Calculated properties

CaNbIr2Al (space group I-4m2) was studied in SG4, where its density of states within about 0.2 eV of the Fermi level equals 0.798 states/eV per atom. Within TASK, a (1 0 1)-oriented surface of Y<sub>2</sub>La<sub>3</sub>Mg (space group P4/mmm, No. 123) (thickness t = 10.6 Å) is found to have a density of states within about 0.2 eV of the Fermi level of 1.126 states/eV per atom.